[MS0] HfRhCoGa [F-43m], (110) surface, 8.6 Å film (remark: doubtful): WF = 4.14 eV
[hybrid DFT (HSE06)] rhombohedral AlGa8Pd6 [R-3], (10-11) slab, d_slab = 11.7 Å: WF = 4.33 eV
[DFT (PBEsol)] orthorhombic Bi2Ca3NaH [Immm]: hole conductivity effective mass (directional harmonic mean) = 0.355 mₑ, Voigt–Reuss–Hill shear modulus = 26.97 GPa, isotropic Young's modulus in the Voigt–Reuss–Hill (VRH) scheme = 65.05 GPa, Poisson's ratio (Voigt–Reuss–Hill average) = 0.206, longitudinal sound speed in the polycrystalline material = 3.769 km/s
[r2SCAN+rVV10] tetragonal GaIn2P2Sb [I-4m2], (100) slab, d_slab = 4.2 Å: specific surface energy = 0.59 J/m^2